Computed values

| compound | space group | case | method | result |
|---|---|---|---|---|
| In<sub>2</sub>AlP<sub>3</sub> | Imm2 | start: r²SCAN, carriers: holes | G0W0 from r2SCAN, with spin-orbit coupling where it matters, averaged at 300 K, over all directions | average hole effective mass (G0W0) 0.45 m0 |
| Sc<sub>2</sub>AuZn | Fm-3m | - | r2SCAN | cell volume per atom 18.9 Å^3/atom |